Calculated properties

We ran DFT-r2SCAN on Ba₂MgAsP (Cmc2₁) and found that its elastic shear modulus is 24 GPa and its tensile modulus is 60 GPa. We ran r²SCAN+rVV10 on a ceria(111)/palladium thiophosphate (0001) stack and found that its W_sep is 0.116 J/m², its shortest film–substrate distance is 3.02 Å and its interface dipole is -0.00918 eV. We ran r²SCAN+rVV10 on a scandium arsenide (100)/hexagonal carbon(0001) stack and found that its W_sep is 0.331 J/m², its shortest film–substrate distance is 3.67 Å and its contact potential across the interface is -0.0157 eV. We ran r²SCAN+rVV10 on a gold(100)/bismuth germanate (110) stack (remark: this method failed a lab check: work of separation) and found that its W_sep is 0.921 J/m². When a film of hexagonal boron nitride (0001) on hexagonal molybdenum disulfide (0001) is calculated with r²SCAN+rVV10 with HSE06 band edges, the valence-band edge of BN above that of MoS₂ is -0.550 eV and the conduction-band edge of BN above that of MoS₂ is 3.52 eV. We ran DFT-r2SCAN on Ca6TiO8 (Fm-3m) and found that its bulk modulus K is 115 GPa. When the silicon–germanium heterointerface on a (001) Si₀.₆₈₇₅Ge₀.₃₁₂₅ substrate is calculated with HSE06+SOC, the conduction-band edge of Ge above that of Si is 0.588 eV, the valence-band edge of Si above that of Ge is -0.890 eV, the calculated energy gap of Si is 0.918 eV and the calculated energy gap of Ge is 0.616 eV. Experiment gives the interface of Ge with Si (amorphous) a conduction band offset of 0.5 eV (Si's edge is the higher, film, a-Si/a-Ge, from optical gaps and measured zero valence offset). Experiment gives the interface of Si with Ge a valence band offset of 0.81 eV (Ge's edge is the higher, strained Ge on (001) Si). When Im-3m Ta(110) on F-43m GaAs(110) is calculated with r²SCAN+rVV10 (remark: this method failed a lab check: work of separation), the W_sep is 2.74 J/m². When a zirconium trisulfide (001)/calcium tungstate (001) stack is calculated with r²SCAN+rVV10, the W_sep is 0.251 J/m², the shortest film–substrate distance is 3.03 Å and the interface dipole is -0.125 eV. When gold(001)/lanthanum scandate (100) is calculated with r²SCAN+rVV10, the interfacial distance is 2.07 Å. We ran r²SCAN+rVV10 on Pm-3m YbHg(110) on Fm-3m TiN(100) and found that its W_sep is 1.48 J/m², its shortest film–substrate distance is 2.42 Å and its contact potential across the interface is 0.613 eV. We ran r²SCAN+rVV10 on I-42d ZnSnP2(100) on C2/c Ba2ZnO3(001) and found that its W_sep is 0.913 J/m², its shortest film–substrate distance is 1.62 Å and its interface dipole is 1.80 eV. We ran r²SCAN+rVV10 on an indium(101)/tungsten carbide (101̄0) stack, lattice match 4 and found that its W_sep is 2.05 J/m², its shortest film–substrate distance is 2.25 Å and its contact potential across the interface is -1.51 eV. We ran HSE06+SOC on the In₀.₉₃₇₅Al₀.₀₆₂₅As₀.₈₇₅Sb₀.₁₂₅–In₀.₃₁₂₅Al₀.₃₇₅Ga₀.₃₁₂₅As₀.₆₈₇₅Sb₀.₃₁₂₅ heterointerface on a (001) In₀.₃₁₂₅Al₀.₃₇₅Ga₀.₃₁₂₅As₀.₆₈₇₅Sb₀.₃₁₂₅ substrate and found that its valence-band edge of In₀.₉₃₇₅Al₀.₀₆₂₅As₀.₈₇₅Sb₀.₁₂₅ above that of In₀.₃₁₂₅Al₀.₃₇₅Ga₀.₃₁₂₅As₀.₆₈₇₅Sb₀.₃₁₂₅ is 0.131 eV and its calculated energy gap of In₀.₉₃₇₅Al₀.₀₆₂₅As₀.₈₇₅Sb₀.₁₂₅ is 0.257 eV. When R-3c LaAlO3(01-12) on Pna21 CdP2(100) is calculated with r²SCAN+rVV10, the shortest film–substrate distance is 2.12 Å. When CaSc₂Te₄ (Pnma) is calculated with a fit to the RPA's screening (on r²SCAN's bands), the range-separation parameter μ is 1.20 Å⁻¹. When a platinum manganese (110)/hexagonal zinc sulfide (101̄0) [4H polytype] stack is calculated with r²SCAN+rVV10 (remark: this method failed a lab check: work of separation), the W_sep is 1.52 J/m². We ran r²SCAN+rVV10 on molybdenum ditelluride monolayer supported on nickel(110) and found that its unrelaxed work of separation W_sep is 1.54 J/m², its interlayer distance is 2.13 Å, its contact work function is 4.39 eV and its vacuum level change (sheet-covered minus bare surface) is -0.0507 eV. We ran HSE06+SOC on AlAs/Al0.4375Ga0.5625As on GaAs(001) and found that its conduction-band edge of Al₀.₄₃₇₅Ga₀.₅₆₂₅As above that of AlAs is 0.278 eV, its valence-band edge of AlAs above that of Al₀.₄₃₇₅Ga₀.₅₆₂₅As is -0.334 eV, its calculated energy gap of AlAs is 1.97 eV and its calculated energy gap of Al₀.₄₃₇₅Ga₀.₅₆₂₅As is 1.92 eV. When the SrSnₓTi₁₋ₓO₃ (x = 0.25)–calcium stannate heterointerface on a (001) SrTiO₃ substrate is calculated with a dielectric-dependent hybrid+SOC, the valence-band edge of SrSn₀.₂₅Ti₀.₇₅O₃ above that of CaSnO₃ is 0.778 eV, the calculated energy gap of SrSn₀.₂₅Ti₀.₇₅O₃ is 3.81 eV and the calculated energy gap of CaSnO₃ is 5.19 eV. We ran r²SCAN+rVV10 with HSE06 band edges on a film of orthorhombic barium titanate (100) on thallium bismuth sulfide (011̄2) and found that its valence-band edge of BaTiO₃ above that of TlBiS₂ is -2.63 eV and its conduction-band edge of BaTiO₃ above that of TlBiS₂ is 0.493 eV. We ran r²SCAN+rVV10 with HSE06 band edges on a film of cesium tellurium chloride (100) on sodium fluoride (100) and found that its valence-band edge of Cs₂TeCl₆ above that of NaF is 2.61 eV and its conduction-band edge of Cs₂TeCl₆ above that of NaF is -3.04 eV. We ran r²SCAN+rVV10 on Fm-3m NdSb(100) on R-3 In6WO12(11-20) and found that its shortest film–substrate distance is 2.22 Å and its interface dipole is 0.567 eV. When Fm-3m NaI(110) on I-42d AgInTe2(110) is calculated with r²SCAN+rVV10 with HSE06 band edges, the valence-band edge of NaI above that of AgInTe₂ is -1.65 eV and the conduction-band edge of NaI above that of AgInTe₂ is 2.02 eV.